Calculated properties

the aqueous cleavage of the Hf-N bond of Hf(NH2)3-NHHf(NH2)3 (a cluster model of a nitrogen-rich nitride of Hf) by F⁻ (3 further explicit waters, etchant at 1 mol/L, a path on which the metal first binds the new group) was studied in ωB97M-V/C-PCM//B3LYP-D4 (remark: this method missed its lab check; includes the metal's uptake of water; the metal may hold too few waters; forms with a further bridge, which can be much lower, were left out), where its Gibbs energy of the reactant complex relative to the separated reactants (25 °C) equals -230.9 kJ/mol, its Gibbs energy of the first transition state relative to the separated reactants (Hf-F forms, 25 °C) equals -203.8 kJ/mol, its Gibbs energy of the intermediate relative to the separated reactants (with the bond whole and a new group other than water on the metal, 25 °C) equals -264.5 kJ/mol, its Gibbs energy of the second transition state relative to the separated reactants (Hf-N breaks, 25 °C) equals -234.5 kJ/mol and its Gibbs energy of the product complex relative to the separated reactants (25 °C) equals -271.0 kJ/mol. A C atom (bonded to O and 2 C) of intact adsorbed hexafluoroacetylacetone (enol) on amorphous InGaZnO$_{4}$ with 6.9 OH groups/nm² (coverage 0.86 per nm²) was studied in r2SCAN ΔSCF on r2SCAN+rVV10 geometries (remark: its lab check passed, but had no case like this; one small patch, and a learned potential made the glass; the surface is metastable, as it has a lower form; at best metastable, as a reacted form is lower; a bond of the surface opens), where its core-level C 1s binding energy (from the vacuum level of the adsorbate-free surface, calibrated to one measured line) equals 291.60 eV. Within r2SCAN on r2SCAN+rVV10 geometries, an isolated slab with 4 metal-atom layers built from bulk ferroelectric Pca21 ZrO$_{2}$ in the (001) orientation (polar axis c, with 2 × (O replaced by 2 F) on each face per 27 Å² cell, faces named by its polarization as cut) (remark: not checked against measurements) is found to have an energy of the crystal that it was cut from relative to the bulk monoclinic (P21/c) phase of 50.0 meV per cation. the reaction CH2CCH2* → CH2CCH* + H* on Al-terminated RuAl(100) was studied in rev-vdW-DF2 (remark: this method missed its lab check), where its activation barrier from the adsorbed reactant equals 1.31 eV and its energy of the transition state relative to the gas-phase reactant equals -0.46 eV. Within ωB97M-V/SMD//B3LYP-D4 with 12 explicit outer waters, the aqueous [Ce(HO$_{2}$)$_{2}$(H$_{2}$O)$_{5}$]²⁺ ion (tricapped trigonal prismatic, singlet, ligand bound by 2 O and 2 OH, protonated at coordinated O ×2; ligand, in any protonation state: peroxide) is found to have a total intrinsic atomic orbital charge on the outer waters of 0.73 e. Within r2SCAN+rVV10, EtNH2 adsorbed on α-quartz SiO2(0001) with 9.7 geminal silanols per nm² (coverage 0.70 per nm², intact) is found to have a shortest hydrogen bond (O-H···N, from the surface's H to the acceptor) of 1.49 Å and a largest change in C-N bond length on adsorption of 0.011 Å. Within r2SCAN molecular dynamics, one impact of a neutral 66 eV Ar atom on graphite (0001) substrate (incident along the normal, on a line that passes 0.70 Å from C at the top and 0.72 Å from C at the top, slab at 0 K, depths below the host's highest atom, negative above it) (remark: one trajectory, not a mean) is found to have a distance from the projectile to its nearest atom (at 0.7 fs) of 3.39 Å, a distance from the projectile to its nearest atom (at 4.4 fs) of 2.76 Å, a distance from the projectile to its nearest atom (at 8 fs) of 2.15 Å, a distance from the projectile to its nearest atom (at 11.9 fs) of 1.61 Å, a distance from the projectile to its nearest atom (at 15.5 fs) of 1.34 Å and a distance from the projectile to its nearest atom (at 16.5 fs) of 1.33 Å. an isolated Rb⁰–Y⁰ atom pair (lowest electronic state found) was studied in scalar-relativistic r2SCAN, where its highest occupied orbital energy (0.3 Å apart) equals -3.99 eV, its highest occupied orbital energy (0.35 Å apart) equals -6.16 eV, its highest occupied orbital energy (0.4 Å apart) equals -5.71 eV, its highest occupied orbital energy (0.45 Å apart) equals -5.21 eV, its highest occupied orbital energy (0.5 Å apart) equals -3.95 eV and its highest occupied orbital energy (0.6 Å apart) equals -3.56 eV. hydrogen interstitial (H_i) in a-In-Ga-Zn-O with In:Ga:Zn = 4:1:1 (mean over sites) was studied in HISS (remark: a learned potential made the glass; leaves out levels buried in the valence band, so may be too shallow), where its filled Kohn-Sham level of H relative to the conduction band minimum (charge -1) equals -2.53 eV. Within r2SCAN+rVV10 on rescaled rev-vdW-DF2 geometries, Cu in place of one Si atom 3.0 Å below the Co/Si-terminated CoSi(100) surface (remark: the same calculation in rev-vdW-DF2 missed its lab check on pure metals; the slab may have a lower magnetic state; the clean slab may be magnetic) is found to have a substitution energy (Cu taken from solid Cu, Si returned to solid Si) of 1.80 eV. Off-center B on the Ni site in orthorhombic Ni$_{2}$Si (nickel silicide) (Pnma) (the 4c Ni site whose nearest neighbor is Si at 2.32 Å) was studied in r2SCAN (remark: not checked against measurements), where its formation energy relative to that of B's most stable site (extreme Ni-rich limit, where a native defect costs no energy) equals 3.02 eV, its formation energy relative to that of B's most stable site (extreme Si-rich limit, where a native defect costs no energy) equals 0.04 eV and its formation energy relative to that of B's most stable site (chemical potentials midway between their two extremes) equals 1.35 eV. the ring opening of cyclic C6* to a C6* chain on the Mo(321) surface (chain-C6: a chain of bare carbon atoms, ring-C6: a ring of bare carbon atoms) was studied in optB88-vdW//rev-vdW-DF2 (remark: the same calculation in rev-vdW-DF2 missed its lab check), where its activation barrier from the adsorbed reactant equals 0.42 eV. Within RPBE//r2SCAN+rVV10, the reaction OH(surface) + 1/2 F2(g) → F(surface) + 1/2 O2(g) + 1/2 H2(g) on Si(100) 2×1 with each dimer OH-capped on one atom and H-capped on the other, the OH-capped atoms all on the same side of the row, and 3.4 F per nm² substituted for OH (1.18 nm² cell) (remark: r2SCAN+rVV10 missed its lab check on metals) is found to have a mean reaction energy (from zero up to this coverage) of -0.74 eV. the CHNH* fragmentation step giving CH* + NH* on an Ir(111) slab was studied in harmonic transition-state theory on rev-vdW-DF2 (remark: this method missed its lab check on barriers), where its log10 of the forward rate constant in s⁻¹ (200 °C) equals -0.9, its log10 of the forward rate constant in s⁻¹ (300 °C) equals 1.5, its log10 of the forward rate constant in s⁻¹ (400 °C) equals 3.2 and its log10 of the backward rate constant in s⁻¹ (300 °C, per site at unit coverages) equals -4.1. The 18 Ga atoms in amorphous multicomponent oxide with In, Ga and Zn cations in a mole ratio of 1:1:2 (defect-free, quenched sample 4) was studied in r2SCAN with semicore states (remark: such values missed their lab check; a learned potential made the glass), where its mean size of the quadrupole coupling C_Q of ⁷¹Ga (over all) equals 16.5 MHz, its mean size of the quadrupole coupling C_Q of ⁷¹Ga (over the 15 bonded to 4 O) equals 16.4 MHz and its mean size of the quadrupole coupling C_Q of ⁷¹Ga (over the 3 bonded to 5 O) equals 17.2 MHz. Within r2SCAN, wurtzite Zn0.67Mg0.33O with Be on 8.33% of the cation sites (stress-free, one quasi-random Zn28Mg16Be4O48 cell) (remark: the same calculation in r2SCAN+rVV10 missed its lab check) is found to have an optical permittivity perpendicular to c of 3.54 and an optical permittivity along c of 3.60. Within optB88-vdW//rev-vdW-DF2, the surface reaction cyclo[CH$_{2}$CH$_{2}$CH$_{2}$CH$_{2}$CH$_{2}$](ads) → cyclo[CH$_{2}$CH$_{2}$CH$_{2}$CH$_{2}$CH](ads) + H(ads) on MnP-type RhSi(011) (Si termination, b < a < c setting) (remark: the same calculation in rev-vdW-DF2 missed its lab check) is found to have an activation barrier from the adsorbed reactant of 1.15 eV and an energy of the transition state relative to the gas-phase reactant of 0.56 eV. Within HSE06 + Boltzmann transport with a constant mean free path, PtPb3Bi (P42/mnm) (r2SCAN structure) (remark: not checked against measurements; without dispersion, so weakly bound layers or chains may lie too far apart) is found to have a transverse orbital magnetoresistance Δρ/ρ (averaged over three axes, with field times mean free path at 100 T nm) of 6.3 %, a transverse orbital magnetoresistance Δρ/ρ (averaged over three axes, with field times mean free path at 1000 T nm) of 110 %, a longitudinal orbital magnetoresistance Δρ/ρ (averaged over three axes, with field times mean free path at 100 T nm) of 2.7 % and a longitudinal orbital magnetoresistance Δρ/ρ (averaged over three axes, with field times mean free path at 1000 T nm) of 36 %. the Ge–H bond-breaking reaction between the HF$_{2}$⁻ anion and the Ge model cluster GeH(GeH$_{3}$)$_{2}$-H with water as solvent (3 further explicit waters, etchant at 1 mol/L, direct path with no adduct) was studied in r2SCAN-D4/SMD//B3LYP-D4 (remark: this method missed its lab check; ωB97M-V's barriers for Ge and SiGe are far above those from measured etch rates), where its Gibbs energy barrier at 25 °C (largest rise from the reactants or any minimum reached first) equals 121.2 kJ/mol and its log10 of the Eyring rate per bond in s⁻¹ (25 °C, 1 mol/L of etchant) equals -8.4. An O atom (bonded to 2 In and 1 Ga; 2.93 Å from the defect) at an O vacancy holding two H (charge 0; as two H on metals; the missing O was bonded to 1 In and 2 Ga; nearest metals Ga at 1.9 Å, Ga at 2.0 Å, In at 2.2 Å, In at 3.5 Å and Ga at 3.7 Å) in a-In-Ga-O (cation ratio In:Ga = 1:1) was studied in HSE06 on r2SCAN geometries (remark: such values missed their lab check; a learned potential made the glass), where its quadrupole coupling C_Q of ¹⁷O equals 5.46 MHz. Within r2SCAN molecular dynamics, the recoil ejection of CuCl from the surface of Cl/Cu(111) at a coverage of 1.5 atoms/nm² (kick along the outward normal to the group CuCl as a whole with ligands that it shared with its neighbours, which has 9 Cu-Cu and 2 Cl-Cu bonds to the surface and whose Cu lies 1.84 Å below the highest atom, 0.66 nm² cell at 0 K, one trajectory after a recoil of 4.85 eV) is found to have a gain in potential energy (at 16.97 fs) of 0.55 eV, a gain in potential energy (at 35.24 fs) of 1.24 eV, a gain in potential energy (at 57.7 fs) of 2.06 eV, a gain in potential energy (at 81.33 fs) of 2.86 eV, a gain in potential energy (at 110.09 fs) of 3.63 eV and a gain in potential energy (at 150.28 fs) of 4.00 eV. the reaction star-C4* → CCC* + C* on Al/Ir-terminated IrAl(110) (star-C4: three bare carbon atoms around a fourth) was studied in harmonic transition-state theory on RPBE//rev-vdW-DF2, where its log10 of the forward rate constant in s⁻¹ (200 °C) equals 5.6, its log10 of the forward rate constant in s⁻¹ (300 °C) equals 7.0, its log10 of the forward rate constant in s⁻¹ (400 °C) equals 7.9 and its log10 of the backward rate constant in s⁻¹ (300 °C, per site at unit coverages) equals 0.6. the reaction W(C2H5)F4* → W(C2H5)F3* + F* on W(110) was studied in harmonic transition-state theory on rev-vdW-DF2 (remark: this method missed its lab check on barriers; no saddle, as the path falls straight to the products), where its log10 of the forward rate constant in s⁻¹ (200 °C) equals 12.7, its log10 of the forward rate constant in s⁻¹ (300 °C) equals 12.7, its log10 of the forward rate constant in s⁻¹ (400 °C) equals 12.8 and its log10 of the backward rate constant in s⁻¹ (300 °C, per site at unit coverages) equals 8.0. cubic intermetallic ZrCu$_{2}$Cd (Fm$\bar{3}$m) (r2SCAN structure) was studied in LAK + Boltzmann transport with a constant mean free path (remark: not checked against measurements), where its transverse orbital magnetoresistance Δρ/ρ (averaged over three axes, with field times mean free path at 100 T nm) equals 0.91 %, its transverse orbital magnetoresistance Δρ/ρ (averaged over three axes, with field times mean free path at 1000 T nm) equals 48 %, its longitudinal orbital magnetoresistance Δρ/ρ (averaged over three axes, with field times mean free path at 100 T nm) equals 0.22 % and its longitudinal orbital magnetoresistance Δρ/ρ (averaged over three axes, with field times mean free path at 1000 T nm) equals 4.2 %. Within PBEsol, Hf$_{0.5}$Zr$_{0.5}$O$_{2}$:Ce (Pca2₁, Ce on 6.25% of cation sites) ((001) film at +2% biaxial strain, one quasi-random Hf15Zr15Ce2O64 cell) (remark: not checked against measurements) is found to have a lattice constant a of 5.366 Å, a lattice constant b of 5.162 Å and a lattice constant c of 5.022 Å. Within r2SCAN, the Zn$_{Si}$ defect in orthorhombic NiSi (nickel silicide) (Pnma) is found to have a Bader charge of Zn of 0.33 e, a magnetic moment of Zn of 0.0 μB, a relaxation volume of 1.2 Å³, a shortest Zn-Ni distance of 2.38 Å and a shortest Zn-Si distance of 2.65 Å. Within HSE06 on r2SCAN geometries, an In atom (bonded to 5 O; 2.97 Å from the defect) at interstitial H (charge +1; as a hydroxyl; nearest metals In at 2.6 Å, In at 2.7 Å, Ga at 2.9 Å, In at 3.0 Å and Ga at 3.1 Å) in amorphous multicomponent oxide with In, Ga and Zn cations in a mole ratio of 3:1:2 (remark: such values missed their lab check, which had only other elements; a learned potential made the glass) is found to have a quadrupole coupling C_Q of ¹¹⁵In of -204 MHz. The Pd$_{Ti}$ defect in cubic TiN (titanium nitride) (Fm$\bar{3}$m) was studied in r2SCAN, where its Bader charge of Pd equals 0.28 e, its magnetic moment of Pd equals 0.0 μB, its relaxation volume equals 5.1 Å³ and its shortest Pd-N distance equals 2.00 Å. Within CCSD(T)//ωB97X-D3(BJ), dissociative electron attachment to gas-phase AlH$_{2}$(PH$_{3}$) producing AlH$_{2}$⁻ and PH$_{3}$ (remark: not checked against measurements) is found to have a thermochemical threshold energy at 0 K of -0.55 eV. Pca21-phase Hf$_{0.5}$Zr$_{0.5}$O$_{2}$ doped with 12.5% La and 6.25% Ce (cation-site basis) and containing 3.12% compensating O vacancies (O-site basis) (stress-free, one quasi-random Hf13Zr13La4Ce2O62 cell, single domain, axis 1 the long one and 3 along the polarization as counted from fluorite) was studied in r2SCAN+rVV10 (remark: not checked against measurements; the polar phase is strongly distorted), where its elastic constant C44 equals 75 GPa, its elastic constant C55 equals 66 GPa and its elastic constant C66 equals 84 GPa. Within RPBE, the asymmetric 58° grain boundary (5 -7 2 11)/(5 -3 -2 -1) in hcp Ru (remark: not checked against measurements) is found to have a grain boundary energy of 1.99 J/m². dissociative electron attachment to gas-phase PFBr$_{2}$ yielding F⁻ and PBr$_{2}$ was studied in CCSD(T)//ωB97X-D3(BJ) (remark: not checked against measurements), where its thermochemical threshold energy at 0 K equals 1.52 eV.